Simulation summary

r²SCAN on HSE06 geometries run on HfO2 (Pca21), Y on Hf's site, charge +1, spin 1, about C1 symmetry, nucleus: Hf with 7 O at 2.02 to 2.18 Å, 2.18 Å from the atom with the most spin (remark: a lower, rearranged state exists; the defect's images may have set the spin's place; the electron may be partly the host's own) finished: site spin magnetisation (Voronoi-cell integration) = -0.021 electrons
DFT-HSE06 run on 4H-silicon carbide, Si-on-C antisite defect complexed with a F interstitial (Si_C–F_i), 4H polytype, charge 0, spin 1/2, on the hexagonal site of C, about Cs symmetry, nucleus: Si with 1 F at 1.90 Å and 4 Si at 2.18 to 2.24 Å, part of the defect and with the most spin (remark: this charge is never the stable one) finished: site spin magnetisation (Voronoi-cell integration) = 0.233 electrons, s-orbital spin population in the atom's PAW sphere = 0.004 electrons, p contribution to the site's PAW-sphere spin magnetisation = 0.101 electrons, integrated d spin density inside the atomic PAW sphere = 0.031 electrons